{"compound": "Bi2CuInO6", "space_group": "P1", "method": "r2SCAN+rVV10", "magnetization M [μB per atom]": 0.00}
{"compound": "NiVF4", "space_group": "I4/mmm", "method": "r2SCAN+U", "magnetization M [μB per atom]": 0.00}
{"compound": "ScPtGe2As5", "space_group": "P21/m", "method": "r2SCAN+rVV10", "magnetization M [μB per atom]": 0.00}
{"compound": "RbInTe2", "space_group": "C2/c", "method": "r2SCAN+rVV10", "magnetization M [μB per atom]": 0.00}
{"compound": "Al3TiO6", "space_group": "P1", "method": "r2SCAN+U", "magnetization M [μB per atom]": 0.00}
{"compound": "MgCuZn3", "space_group": "P1", "method": "PBEsol", "magnetization M [μB per atom]": 0.00}
{"compound": "PbSi6", "space_group": "Cmmm", "method": "r2SCAN", "magnetization M [μB per atom]": 0.00}
{"compound": "Li2Cr2[BO2(OH)]3(BO3)", "space_group": "P1", "method": "r2SCAN+U", "remark": "the magnetic order is undecided", "magnetization M [μB per atom]": 0.22}